Simulation summary

## the aqueous equilibrium [Pt(C2H8N2)(H2O)2]²⁺ ⇌ [Pt(C2H8N2)(OH)(H2O)]⁺ + H⁺, ligand, in any protonation state: ethylenediamine
LC-ωPBE-D3(BJ)/SMD//B3LYP-D4 with no outer waters and a literature proton hydration energy results
remark: the same calculation in ωB97M-V/SMD missed its lab check; the method's mean absolute error on like measurements is 4.1 log units
pK_a at 25 °C: 4.5

## atomic N on the Si/Ti-terminated C54-TiSi2(131) surface, axes a < b < c, 1.4 N atoms/nm², most stable site
rev-vdW-DF2 results
remark: this method missed its lab check on pure metals
nitrogen adsorption energy ΔE<sub>ads</sub> referenced to NH<sub>3</sub>(g) − 3/2 H<sub>2</sub>(g) (negative values are exothermic): -0.78 eV

## inward diffusion of O at the Si/Ti-terminated Ti5Si3(0001) surface, 2.1 O atoms/nm², from its most stable site on the surface to that up to 2.15 Å deep
r²SCAN+rVV10 + harmonic transition-state theory on rescaled rev-vdW-DF2 geometries and vibrations results
remark: not checked against measurements; the slab may have a lower magnetic state
log₁₀ rate constant (s⁻¹) at 200 °C: -0.8
log₁₀ rate constant (s⁻¹) at 300 °C: 1.6
log₁₀ rate constant (s⁻¹) at 400 °C: 3.3

## the reaction Ni(CH2CHCH2)Cp(g) + (CH3)2NNH2(g) → Ni(s) + 8/3 CH3CHCH2(g) + 2 HCN(g)
optB88-vdW//rev-vdW-DF2 results
remark: this method missed its lab check, putting depositions too far uphill
reaction energy from total electronic energies: 0.49 eV
ΔG at 200 °C with each gas at 1 bar: -2.04 eV
ΔG at 300 °C with each gas at 1 bar: -2.52 eV
ΔG at 400 °C with each gas at 1 bar: -3.00 eV